First-principles data

[LDA] Hg2ZnSb2 (space group P3m1), -0.5% (0001) biaxial strain: density of states within about 0.2 eV of the Fermi level = 0.441 states/eV per atom
[LAK] ZrS (space group P4/nmm), +3% biaxial strain in the (110) plane, other dimensions held: density of states within about 0.2 eV of the Fermi level = 0.668 states/eV per atom, mean Fermi velocity = 4.349 10⁵ m/s, energy relative to the unstrained cell = 22.76 meV/atom, mean in-plane stress, positive in tension = 5.916 GPa
[r2SCAN] L12 PdCu3 (space group Pm-3m), [111] axis strained uniaxially by -2%: density of states within about 0.2 eV of the Fermi level = 0.339 states/eV per atom, mean Fermi velocity = 7.463 10⁵ m/s, energy relative to the unstrained cell = 3.152 meV/atom, uniaxial stress, positive in tension = -4.240 GPa
[SG4] W5Ta (space group P4/mmm): density of states within about 0.2 eV of the Fermi level = 0.396 states/eV per atom
[r2SCAN] CaCu2O3 (space group Cmmm): density of states within about 0.2 eV of the Fermi level = 0.324 states/eV per atom
[r2SCAN] Pd3Si4 (space group R-3m), -2.4% (0001) biaxial strain: density of states within about 0.2 eV of the Fermi level = 0.342 states/eV per atom, energy relative to the unstrained cell = 11.73 meV/atom, mean in-plane stress, positive in tension = -4.576 GPa
[r²SCAN+D3(BJ)] V3S3Se2Te (space group P3m1): density of states within about 0.2 eV of the Fermi level = 0.228 states/eV per atom, spin polarisation near the Fermi level = -18.43 %, largest spin moment on one atom = 1.106 μB
[LDA] Pd3Ga (space group P63/mmc), lattice fixed to that of Pd3Al: density of states within about 0.2 eV of the Fermi level = 0.891 states/eV per atom
[PBEsol] Fe3Pd3Pt2Ni2 (space group Pm), [100]–[010] shear strain: +1.8%: density of states within about 0.2 eV of the Fermi level = 0.958 states/eV per atom, spin polarisation near the Fermi level = -55.77 %, largest spin moment on one atom = 2.954 μB, energy relative to the unstrained cell = 1.016 meV/atom, shear stress = 1.408 GPa
[PBEsol] Pr2O2Te (space group P-3m1): density of states within about 0.2 eV of the Fermi level = 2.579 states/eV per atom, spin polarisation near the Fermi level = 100 %, largest spin moment on one atom = 1.866 μB
[MS0] MgTcF6 (space group R-3), under an applied pressure of 10 GPa (remark: doubtful: the average over energy may be far from the value at the Fermi level itself, and can even change the other way): density of states within about 0.2 eV of the Fermi level = 1.272 states/eV per atom
[LDA] Ti3RuPt2Si3 (space group P3m1) (remark: doubtful: the average over energy may be far from the value at the Fermi level itself, and can even change the other way): density of states within about 0.2 eV of the Fermi level = 0.564 states/eV per atom
[WC] WFe3Si2 (space group P4/mmm): density of states within about 0.2 eV of the Fermi level = 0.527 states/eV per atom
[SCAN+rVV10] HfTi4C4P (space group I4/mmm): density of states within about 0.2 eV of the Fermi level = 0.224 states/eV per atom
[r2SCAN] ScSbS (space group P4/nmm), [001] axis strained uniaxially by +4.5%: density of states within about 0.2 eV of the Fermi level = 0.132 states/eV per atom, energy relative to the unstrained cell = 16.94 meV/atom, uniaxial stress, positive in tension = 5.109 GPa
[WC] Cr4Zn2CN (space group P-3m1): density of states within about 0.2 eV of the Fermi level = 0.798 states/eV per atom
[BLYP] CGeSi3 (space group C2/m): density of states within about 0.2 eV of the Fermi level = 0.097 states/eV per atom
[HSE06] RhGa2Al6 (space group P-62m): density of states within about 0.2 eV of the Fermi level = 0.205 states/eV per atom
[PBEsol] MnNi3S4 (space group P-43m), lattice fixed to that of ZnNi3S4: density of states within about 0.2 eV of the Fermi level = 0.572 states/eV per atom
[r2SCAN] SrLaRu2Ge2 (space group P4mm), +6.75% shear strain between [100] and [001]: density of states within about 0.2 eV of the Fermi level = 0.679 states/eV per atom, energy relative to the unstrained cell = 7.886 meV/atom, shear stress = 1.608 GPa
[PBEsol] MgPd3 (space group Pmmn): density of states within about 0.2 eV of the Fermi level = 0.767 states/eV per atom
[LDA] AgFeRh4Al2 (space group P4/mmm): density of states within about 0.2 eV of the Fermi level = 0.514 states/eV per atom, spin polarisation near the Fermi level = -3.55 %, largest spin moment on one atom = 3.081 μB
[AM05] In3SiSn4 (space group Cmmm) (remark: doubtful: the k-mesh, or the interpolation on it, may be too coarse): density of states within about 0.2 eV of the Fermi level = 0.429 states/eV per atom
[mBEEF] AuAg2Te2 (space group C2/m), +2.4% (010) biaxial strain: density of states within about 0.2 eV of the Fermi level = 0.254 states/eV per atom